We ran the study of adsorption in HSE06 (starting from r²SCAN's structures) on the (011) surface of Mg4NiPb [Immm] and found that its energy of adsorption of OH from the Heyd–Scuseria–Ernzerhof (HSE06) functional is -1.50 eV, its HSE06 adsorption energy of Cl is -2.10 eV and its HSE06 adsorption energy difference E_ads(Cl) − E_ads(OH) is -0.596 eV.
We ran the study of adsorption in HSE06 (starting from r²SCAN's structures) on a (2 0 -1) slab of α-Ga4GeO8 and found that its energy of adsorption of OH from the Heyd–Scuseria–Ernzerhof (HSE06) functional is 1.81 eV.
When the (011) surface of Mn3(BO3)2 [Pnnm] is calculated with the study of adsorption in HSE06 (starting from r²SCAN's structures), the energy of adsorption of OH from the Heyd–Scuseria–Ernzerhof (HSE06) functional is 0.38 eV.
When a (0001) slab of ilmenite-type MnGeO3 is calculated with the study of adsorption in HSE06 (starting from r²SCAN's structures), the energy of adsorption of OH from the Heyd–Scuseria–Ernzerhof (HSE06) functional is 0.68 eV.
When a (1 0 0) slab of orthorhombic ScLaO3 [Pnma] is calculated with the study of adsorption in HSE06 (starting from r²SCAN's structures), the energy of adsorption of OH from the Heyd–Scuseria–Ernzerhof (HSE06) functional is 1.11 eV.
We ran the study of adsorption in HSE06 (starting from r²SCAN's structures) on a (0 1 0) slab of Ta2Ba2O7 [Cmcm] and found that its energy of adsorption of OH from the Heyd–Scuseria–Ernzerhof (HSE06) functional is 2.49 eV.
When a (0001) slab of palmierite-type V2Ba3O8 is calculated with the study of adsorption in HSE06 (starting from r²SCAN's structures), the energy of adsorption of OH from the Heyd–Scuseria–Ernzerhof (HSE06) functional is 2.24 eV.
We ran the study of adsorption in HSE06 (starting from r²SCAN's structures) on the (001) surface of ZnNiGeO4 [P4122] and found that its energy of adsorption of OH from the Heyd–Scuseria–Ernzerhof (HSE06) functional is 1.03 eV.
We ran the study of adsorption in HSE06 (starting from r²SCAN's structures) on the (0001) surface of Na2Pb(BO3)2 [R-3] and found that its energy of adsorption of OH from the Heyd–Scuseria–Ernzerhof (HSE06) functional is 2.47 eV.
When a (0001) slab of ilmenite-type KSbO3 is calculated with the study of adsorption in HSE06 (starting from r²SCAN's structures), the energy of adsorption of OH from the Heyd–Scuseria–Ernzerhof (HSE06) functional is 2.43 eV.
We ran the study of adsorption in HSE06 (starting from r²SCAN's structures) on a (1 0 1) slab of Cu3SiS4 [I-42m] and found that its energy of adsorption of OH from the Heyd–Scuseria–Ernzerhof (HSE06) functional is 0.54 eV, its HSE06 adsorption energy of O is 1.05 eV and its HSE06 adsorption energy difference E_ads(O) − E_ads(OH) is 0.51 eV.
We ran the study of adsorption in HSE06 (starting from r²SCAN's structures) on a (1 0 0) slab of VMnBiO5 [P-1] and found that its energy of adsorption of OH from the Heyd–Scuseria–Ernzerhof (HSE06) functional is 0.68 eV.
We ran the study of adsorption in HSE06 (starting from r²SCAN's structures) on a (1 0 0) slab of In2O3 [Pbcn] and found that its energy of adsorption of OH from the Heyd–Scuseria–Ernzerhof (HSE06) functional is 1.82 eV.
We ran the study of adsorption in HSE06 (starting from r²SCAN's structures) on a (1 0 0) slab of V2BiTbO8 [I-4m2] and found that its energy of adsorption of OH from the Heyd–Scuseria–Ernzerhof (HSE06) functional is 2.34 eV.
We ran the study of adsorption in HSE06 (starting from r²SCAN's structures) on a (1 0 0) slab of α-W2La2O9 and found that its energy of adsorption of OH from the Heyd–Scuseria–Ernzerhof (HSE06) functional is 2.46 eV.
When a (2 1 1) slab of GaTa5B2 [I4/mcm] is calculated with the study of adsorption in HSE06 (starting from r²SCAN's structures), the energy of adsorption of OH from the Heyd–Scuseria–Ernzerhof (HSE06) functional is -2.618 eV.
When the (010) surface of M'-LuTaO4 [P2/c] is calculated with the study of adsorption in HSE06 (starting from r²SCAN's structures), the energy of adsorption of OH from the Heyd–Scuseria–Ernzerhof (HSE06) functional is 2.32 eV.
When the (111) surface of Zr4Zn2N [Fd-3m] is calculated with the study of adsorption in HSE06 (starting from r²SCAN's structures) (remark: on one of two sides that nearly tie), the energy of adsorption of OH from the Heyd–Scuseria–Ernzerhof (HSE06) functional is -2.534 eV and the HSE06 adsorption energy difference E_ads(H) − E_ads(OH) is 1.06 eV.
When the (100) surface of orthorhombic LaFeO3 [Pnma] is calculated with the study of adsorption in HSE06 (starting from r²SCAN's structures), the energy of adsorption of OH from the Heyd–Scuseria–Ernzerhof (HSE06) functional is 0.65 eV.
We ran the study of adsorption in HSE06 (starting from r²SCAN's structures) on a (3 1 1) slab of rock-salt NiO (slab: large) and found that its energy of adsorption of OH from the Heyd–Scuseria–Ernzerhof (HSE06) functional is -0.152 eV.
We ran the study of adsorption in HSE06 (starting from r²SCAN's structures) on a (0 0 1) slab of In2TaTi3 [P4/mmm] and found that its energy of adsorption of OH from the Heyd–Scuseria–Ernzerhof (HSE06) functional is -1.73 eV, its HSE06 adsorption energy of Cl is -2.70 eV and its HSE06 adsorption energy difference E_ads(Cl) − E_ads(OH) is -0.972 eV.
We ran the study of adsorption in HSE06 (starting from r²SCAN's structures) on a (01-12) slab of MgZrB2O6 [R-3] and found that its energy of adsorption of OH from the Heyd–Scuseria–Ernzerhof (HSE06) functional is 2.26 eV.
We ran the study of adsorption in HSE06 (starting from r²SCAN's structures) on the (121) surface of Na3AgO2 [Ibam] and found that its energy of adsorption of OH from the Heyd–Scuseria–Ernzerhof (HSE06) functional is 0.35 eV.
When a (1 1 0) slab of thortveitite-type Sc2Si2O7 is calculated with the study of adsorption in HSE06 (starting from r²SCAN's structures), the energy of adsorption of OH from the Heyd–Scuseria–Ernzerhof (HSE06) functional is 2.08 eV.